Simulation summary

| crystal | system | method | remark | ¹⁷O quadrupole coupling constant (C_Q) [MHz] | EFG asymmetry parameter η |
|---|---|---|---|---|---|
| amorphous In-Zn mixed oxide with a molar In-to-Zn ratio of 1:3 | O atom (bonded to 1 In and 3 Zn; 3.11 Å from the defect) at interstitial H (charge +1; as a hydroxyl; nearest metals Zn at 2.4 Å, Zn at 2.4 Å, Zn at 2.6 Å, Zn at 2.6 Å and In at 2.6 Å) | r2SCAN | such values missed their lab check; a learned potential made the glass | -1.73 | 0.13 |